* 2H-NbSe2, dilute-limit Mn incorporation: r2SCAN+rVV10 (remark: it replaces Nb) solution enthalpy at the solid solubility limit 0.57 eV, volume difference relative to the pure host -3.7 Å³ per solute atom, solute magnetic moment -3.2 μ_B
* rhombohedral CaIr3Si7 (space group R-3c, no. 167), dilute-limit Sc incorporation: r²SCAN (remark: it replaces Ca) solution enthalpy at the solid solubility limit -0.26 eV, volume difference relative to the pure host -4.3 Å³ per solute atom
* monoclinic Ni3PdSi4 (space group P21/m, no. 11), dilute-limit Mg incorporation: r²SCAN (remark: it replaces Si) solution enthalpy at the solid solubility limit 0.64 eV, volume difference relative to the pure host 3.6 Å³ per solute atom
* orthorhombic V3CP (space group Cmcm, no. 63), dilute-limit Al incorporation: r²SCAN (remark: it replaces P) solution enthalpy at the solid solubility limit 0.71 eV, volume difference relative to the pure host 3.7 Å³ per solute atom
* L21 Co2MnAl, dilute-limit Cu incorporation: r²SCAN (remark: it replaces Co) solution enthalpy at the solid solubility limit -0.17 eV, volume difference relative to the pure host 3.9 Å³ per solute atom, solute magnetic moment 0.1 μ_B
* L10 NiPt (space group P4/mmm), dilute Se solute: r²SCAN (remark: it replaces Pt) solution enthalpy at the solid solubility limit 1.52 eV, volume difference relative to the pure host 2.9 Å³ per solute atom
* cubic PbOsO3 (space group Fd-3m, no. 227), dilute-limit Si incorporation: r²SCAN (remark: it replaces Os) solution enthalpy at the solid solubility limit 1.45 eV, volume difference relative to the pure host -9.3 Å³ per solute atom
* orthorhombic NiBi (space group Cmcm, no. 63), dilute-limit Mn incorporation: r²SCAN (remark: it replaces Ni) solution enthalpy at the solid solubility limit 0.83 eV, volume difference relative to the pure host 8.7 Å³ per solute atom, solute magnetic moment 3.8 μ_B
* orthorhombic CaPdIn2 (space group Cmcm, no. 63), dilute-limit Mg incorporation: r²SCAN (remark: it replaces In) solution enthalpy at the solid solubility limit 0.05 eV, volume difference relative to the pure host 0.1 Å³ per solute atom
* Zr2Fe3Si (space group P63/mmc), dilute As solute: r²SCAN (remark: it replaces Si) solution enthalpy at the solid solubility limit 0.69 eV, volume difference relative to the pure host 3.1 Å³ per solute atom
* tetragonal Nb5Ge3 (space group I4/mcm, no. 140), dilute-limit Ni incorporation: r²SCAN (remark: it replaces Ge) solution enthalpy at the solid solubility limit -0.30 eV, volume difference relative to the pure host -3.3 Å³ per solute atom
* stannite Cu2ZnGeTe4, dilute-limit Si incorporation: r2SCAN+rVV10 (remark: it replaces Ge) solution enthalpy at the solid solubility limit 0.03 eV, volume difference relative to the pure host -4.9 Å³ per solute atom
* C54 TiGe2, dilute-limit Ag incorporation: r²SCAN (remark: it replaces Ge) solution enthalpy at the solid solubility limit 1.31 eV, volume difference relative to the pure host 6.0 Å³ per solute atom
* cubic Ta3Al2C (space group P4132, no. 213), dilute carbon-site oxygen: r²SCAN solution enthalpy at the solid solubility limit 1.54 eV, volume difference relative to the pure host -1.9 Å³ per solute atom
* tetragonal Cu3SbSe4 (space group I-42m, no. 121), dilute-limit Au incorporation: r²SCAN (remark: it replaces Sb) solution enthalpy at the solid solubility limit 0.42 eV, volume difference relative to the pure host -12.1 Å³ per solute atom
* hexagonal CoRu7 (space group P-6m2, no. 187), dilute-limit Al incorporation: r²SCAN (remark: it replaces Ru) solution enthalpy at the solid solubility limit 0.40 eV, volume difference relative to the pure host 0.6 Å³ per solute atom
* tetragonal BaIn4 (space group I4/mmm, no. 139), dilute-limit Co incorporation: r²SCAN (remark: it replaces In) solution enthalpy at the solid solubility limit 0.88 eV, volume difference relative to the pure host -18.8 Å³ per solute atom, solute magnetic moment 1.7 μ_B
* pyrochlore Bi2Ir2O7, dilute-limit Co incorporation: r²SCAN (remark: it replaces Bi) solution enthalpy at the solid solubility limit 0.04 eV, volume difference relative to the pure host -9.4 Å³ per solute atom, solute magnetic moment 2.5 μ_B
* Ti5Al2C3 MAX phase, dilute-limit Rh incorporation: r²SCAN (remark: it replaces Al) solution enthalpy at the solid solubility limit 1.55 eV, volume difference relative to the pure host -3.3 Å³ per solute atom
* tetragonal Fe2B (space group I4/mcm), dilute Cr solute: r²SCAN (remark: it replaces Fe) solution enthalpy at the solid solubility limit 0.67 eV, volume difference relative to the pure host 0.3 Å³ per solute atom, solute magnetic moment 0.6 μ_B
* tetragonal Mn11Pd21 (space group P4/mmm, no. 123), dilute-limit Cu incorporation: r²SCAN (remark: it replaces Pd) solution enthalpy at the solid solubility limit -0.26 eV, volume difference relative to the pure host -3.4 Å³ per solute atom
* epsilon-TaN (space group P-62m, no. 189), dilute-limit Sn incorporation: r²SCAN (remark: it replaces Ta) solution enthalpy at the solid solubility limit 2.81 eV, volume difference relative to the pure host 3.8 Å³ per solute atom
* Ti3SiC2 (space group P63/mmc), dilute Au solute: r²SCAN (remark: it replaces Si) solution enthalpy at the solid solubility limit 0.31 eV, volume difference relative to the pure host 5.8 Å³ per solute atom
* orthorhombic ScGe (space group Cmcm, no. 63), dilute-limit La incorporation: r²SCAN (remark: it replaces Sc) solution enthalpy at the solid solubility limit 1.11 eV, volume difference relative to the pure host 17.7 Å³ per solute atom
* B20 MnSi (space group P213, no. 198), dilute-limit Cu incorporation: r²SCAN (remark: it replaces Mn) solution enthalpy at the solid solubility limit 0.64 eV, volume difference relative to the pure host -1.5 Å³ per solute atom
* BaAu2 (space group P6/mmm), dilute La solute: r²SCAN (remark: it replaces Ba) solution enthalpy at the solid solubility limit 0.43 eV, volume difference relative to the pure host -10.7 Å³ per solute atom
* L12 ScAl3, dilute-limit Hf incorporation: r²SCAN (remark: it replaces Sc) solution enthalpy at the solid solubility limit -0.01 eV, volume difference relative to the pure host -1.9 Å³ per solute atom
* rhombohedral PtTe (space group R-3m, no. 166), dilute-limit Mn incorporation: r2SCAN+rVV10 (remark: it replaces Pt) solution enthalpy at the solid solubility limit 1.96 eV, volume difference relative to the pure host 0.8 Å³ per solute atom, solute magnetic moment 3.5 μ_B
* D019 Mn3Ga (space group P63/mmc), dilute Cu solute: r²SCAN (remark: it replaces Ga) solution enthalpy at the solid solubility limit 0.29 eV, volume difference relative to the pure host -1.4 Å³ per solute atom
* α-Pt2Si, dilute-limit P incorporation: r²SCAN (remark: it replaces Si) solution enthalpy at the solid solubility limit 0.61 eV, volume difference relative to the pure host 0.1 Å³ per solute atom
* hexagonal ZrP (space group P63/mmc), dilute Mn solute: r²SCAN (remark: it replaces Zr) solution enthalpy at the solid solubility limit 0.47 eV, volume difference relative to the pure host -1.9 Å³ per solute atom, solute magnetic moment 4.1 μ_B
* famatinite-type Cu3AsSe4, dilute-limit Mn incorporation: r²SCAN (remark: it replaces As) solution enthalpy at the solid solubility limit 0.17 eV, volume difference relative to the pure host -4.1 Å³ per solute atom, solute magnetic moment 3.9 μ_B